Simulation summary

GGA-PBEsol predicts that Sn₃Ge₃Se₃Te₂S [Amm2, orthorhombic] has a formation energy from the elements of -0.25 eV per atom.
PET-OMat-S (machine-learned potential) gives K₄HgP₂ [R3̄m, rhombohedral] a formation energy from the elements of -0.38 eV per atom.